According to r2SCAN (VASP), Ge substituting for Al at the (111) antiphase boundary in ScAl₃ (Pm3̄m, No. 221) (with a shift of 1/2[1-10], relative to its site in the bulk) (remark: not checked against measurements) has a site energy at 1.1 Å from the fault center with 8 Al and 4 Sc neighbors of -0.191 eV, a site energy at 1.1 Å from the fault center with 9 Al and 3 Sc neighbors of -0.045 eV, a site energy at 3.5 Å from the fault center with 4 Sc and 8 Al neighbors of -0.157 eV and a site energy at 10.6 Å from the fault center with 4 Sc and 8 Al neighbors of 0.002 eV.

According to PBEsol on rescaled r2SCAN geometries (VASP), S_P at the (111) intrinsic stacking fault in GaP (F4̄3m, No. 216) (charge +1, relative to its site in the bulk on the polar fault's lower-energy side) (remark: not checked against measurements; uncertain by about 0.005 eV from the potential step across the fault) has a relative defect energy ΔE at a hexagonal (h) site 0.4 Å from the fault mid-plane towards the anion-polar face of -0.012 eV and a relative energy of the site with local hexagonal stacking 2.8 Å from the fault midplane on the cation-face side of -0.010 eV.

At the RPBE on rescaled r2SCAN geometries (VASP) level, As replacing Al at the coherent twin interface with (111) twin plane in Al (Fm3̄m, No. 225) (relative to its site in the bulk) (remark: not checked against measurements) shows a site energy at 0.0 Å from the fault center (hexagonal stacking) of -0.065 eV and a relative energy of the site with local cubic stacking at a distance of 2.3 Å from the middle of the fault of -0.039 eV.

According to PBEsol on rescaled r2SCAN geometries (VASP), Zn on Ru's site at the intrinsic stacking fault on (111) in Ru (Fm-3m) (relative to its site in the bulk) (remark: not checked against measurements; the reference site may not be converged) has a site energy at 1.1 Å from the fault center (hexagonal stacking) of 0.366 eV, a relative energy of the site with local cubic stacking at a distance of 3.2 Å from the middle of the fault of 0.078 eV and a relative energy of the site with local cubic stacking at a distance of 5.4 Å from the middle of the fault of -0.084 eV.

At the r2SCAN (VASP) level, Ga on Si's site at the single Shockley stacking fault (3,1) on (0001) in SiC (P63mc) (4H polytype, Zhdanov numbers counted towards the Si face, charge -1, relative to its hexagonal site in the bulk on the polar fault's lower-energy side) (remark: not checked against measurements; uncertain by about 0.005 eV from the potential step across the fault) shows a relative defect energy ΔE at a cubic (k) site 0.9 Å from the fault mid-plane towards the anion-polar face of 0.017 eV, a relative energy of the site with local hexagonal stacking 1.6 Å from the fault midplane on the cation-face side of -0.062 eV, a relative defect energy ΔE at a cubic (k) site 3.5 Å from the fault mid-plane towards the anion-polar face of 0.066 eV, a relative energy of the site with local hexagonal stacking 4.1 Å from the fault midplane on the cation-face side of -0.018 eV and a relative defect energy ΔE at a cubic (k) site 13.5 Å from the fault mid-plane towards the anion-polar face of 0.064 eV.

According to r2SCAN (VASP), Se replacing P at the coherent twin interface with (111) twin plane in BP (F4̄3m, No. 216) (a rotation twin, charge +1, relative to its site in the bulk on the polar fault's lower-energy side) (remark: not checked against measurements; uncertain by about 0.005 eV from the potential step across the fault) has a relative energy of the site with local hexagonal stacking 1.0 Å from the fault midplane on the cation-face side of 0.003 eV, a relative defect energy ΔE at a cubic (k) site 1.6 Å from the fault mid-plane towards the anion-polar face of 0.018 eV, an E_seg (cubic stacking, 3.6 Å from the fault midplane toward the cation face) of 0.057 eV, a relative defect energy ΔE at a cubic (k) site 4.3 Å from the fault mid-plane towards the anion-polar face of -0.003 eV and a relative defect energy ΔE at a cubic (k) site 6.9 Å from the fault mid-plane towards the anion-polar face of -0.001 eV.

According to HSE06 on r2SCAN geometries (VASP), Fe interstitial at the (111) coherent twin boundary in Ge (Fd3̄m, No. 227) (charge 0, relative to its lowest site in the bulk) (remark: not checked against measurements) has a site energy at 0.0 Å from the fault center with 6 Ge neighbors of -0.048 eV.

At the r2SCAN (VASP) level, sodium interstitial at an intrinsic-type stacking fault with (111) fault plane in InP (F4̄3m, No. 216) (charge +1, relative to its lowest site in the bulk on the polar fault's lower-energy side) (remark: not checked against measurements; uncertain by about 0.005 eV from the potential step across the fault) shows a relative defect energy ΔE at a site with 4 indium and 6 phosphorus neighbours, 12.4 Å from the fault mid-plane on the anion-face side of 0.192 eV.

At the r2SCAN (VASP) level, S on Si's site at the extrinsic stacking fault on (111) in Si (Fd-3m) (charge 0, relative to its site in the bulk) (remark: not checked against measurements) shows a relative energy of the site with local cubic stacking at a distance of 1.2 Å from the middle of the fault of -0.089 eV, a site energy at 2.0 Å from the fault center (hexagonal stacking) of 0.053 eV, a site energy at 4.3 Å from the fault center (hexagonal stacking) of 0.041 eV, a relative energy of the site with local cubic stacking at a distance of 5.1 Å from the middle of the fault of -0.112 eV and a relative energy of the site with local cubic stacking at a distance of 13.8 Å from the middle of the fault of 0.007 eV.

According to HSE06 on r2SCAN geometries (VASP), Mg on B's site at the coherent twin boundary on (111) in BAs (F-43m) (a rotation twin, charge -1, relative to its site in the bulk on the polar fault's lower-energy side) (remark: not checked against measurements; uncertain by about 0.005 eV from the potential step across the fault) has a relative defect energy ΔE at a hexagonal (h) site 1.1 Å from the fault mid-plane towards the anion-polar face of -0.080 eV and an E_seg (cubic stacking, 1.7 Å from the fault midplane toward the cation face) of -0.136 eV.

At the HSE06 on r2SCAN geometries (VASP) level, Cd_Al at the (111) intrinsic stacking fault in AlP (F4̄3m, No. 216) (charge -1, relative to its site in the bulk on the polar fault's lower-energy side) (remark: not checked against measurements; uncertain by about 0.005 eV from the potential step across the fault) shows a relative energy of the site with local hexagonal stacking 0.4 Å from the fault midplane on the cation-face side of 0.003 eV and a relative defect energy ΔE at a hexagonal (h) site 2.8 Å from the fault mid-plane towards the anion-polar face of -0.021 eV.

According to RPBE on rescaled r2SCAN geometries (VASP), Bi replacing Au at the coherent twin interface with (111) twin plane in Au (Fm3̄m, No. 225) (relative to its site in the bulk) (remark: not checked against measurements) has a site energy at 0.0 Å from the fault center (hexagonal stacking) of -0.058 eV and a relative energy of the site with local cubic stacking at a distance of 2.4 Å from the middle of the fault of -0.033 eV.